Crystal & Symmetry & Case & Theory & Result \\
\hline
ordered Ta0.5Nb0.5N & P-6m2, #187 & biaxial ε∥ = -2.4%, (0001) plane & PBEsol & cell volume per atom 10.2 A^3/atom \\
VScSi2 & Pmc21, #26 & - & PBEsol & largest V–ligand distance in the first coordination shell 2.722 Å \\
Mg3Sb2As2P2 & Cmm2 & +1% uniaxial strain along [010] & revTPSS & electronic density of states near the Fermi level (within about 0.2 eV) 0.248 states/eV per atom \\
RbOs2O6 & Fd-3m & +3% biaxial strain in the (001) plane, other dimensions held & PET-OMat-S (machine-learned potential) & energy difference ΔE with respect to the unstrained lattice 22.55 meV per atom; half-trace of the in-plane stress tensor (compression negative) 7.591 GPa \\